Simulation summary

1. CuNi3Pt2 in No. 123: GGA-PBEsol bulk elastic modulus 230 GPa
2. Pd2Zr3Hf in No. 99: HSE06 bulk elastic modulus 132 GPa
3. Ti4MnIr in P4/mmm: r²SCAN (remark: doubtful) bulk elastic modulus 121 GPa
4. AlGaPd6Ba2 in No. 148: PET-OMat-S (machine-learned potential) bulk elastic modulus 55 GPa
5. Rb2O4ICl in No. 12: MACE-MPA-0 (machine-learned potential) bulk elastic modulus 19 GPa
6. Ag5IrSc6 in No. 65: PET-OMAD-S (machine-learned potential) bulk elastic modulus 95 GPa
7. InCu3Ag2 in No. 8: GGA-PBEsol bulk elastic modulus 121 GPa
8. Li2TlAsSe4 in I-42m: GGA-PBEsol bulk elastic modulus 27 GPa
9. Mo2W3S10 in No. 8: PET-OMAD-S+D3(BJ) (machine-learned potential) bulk elastic modulus 83 GPa
10. Pb3Se2S in Cmcm: LDA bulk elastic modulus 58 GPa
11. In2Au2Ni3 in No. 166: GGA-PBEsol bulk elastic modulus 142 GPa
12. AlAg8 in No. 139: EAM (force field) bulk elastic modulus 100 GPa
13. antifluorite beryllium carbide: WC bulk elastic modulus 204 GPa
14. CdCaC4N4S4 in No. 5: GGA-PBEsol bulk elastic modulus 12 GPa
15. Ru2SrO6 in No. 193: GGA-PBEsol bulk elastic modulus 101 GPa
16. TiZrGe in No. 189: SevenNet-l3i5 (machine-learned potential) bulk elastic modulus 118 GPa